Calculated properties

## Ni3CoHf2Si4 in C222, -1.5% (001) biaxial strain
DFT (PBE) results
net magnetization: 0.09 μB/atom

## Fe2CoNiB4 in Pm
r2SCAN meta-GGA results
net magnetization: 0.19 μB/atom

## Gd2Li2SiGe in Pmmn
PBE+U results
net magnetization: 0.00 μB/atom

## MoCo2FeO6 in R3
r2SCAN meta-GGA results
net magnetization: 0.40 μB/atom